Simulation summary

| Formula | Case | Functional | Remark | Result |
|---|---|---|---|---|
| interstitial H near SiO2 on polar GaN faces | 1.8 Å into the amorphous SiO2 from interface 1, the Ga face, (0001), of GaN against SiO2, bonded to 1 O at charge +1, bonded to 1 Ga at charge -1 | HSE06 | one site in one model; this method missed its lab check | transition level above valence band of GaN (+1/-1) 2.54 eV; transition level below conduction band of GaN (+1/-1) 0.67 eV; transition level above valence band of amorphous SiO2 (+1/-1) 3.58 eV; transition level below conduction band of amorphous SiO2 (+1/-1) 3.89 eV |
| C on Ga's site with added H near the interface of Si3N4 on the polar faces of GaN | 5.7 Å into the GaN from interface 1, the Ga face, (0001), of GaN against Si3N4 | r²SCAN | one site in one model; a metastable level in HSE06; the passivant doesn't stay bonded at the defect; the same calculation in HSE06 missed its lab check | transition level above valence band of GaN (+2/+1) 1.77 eV; transition level above valence band of GaN (+1/0) 1.60 eV |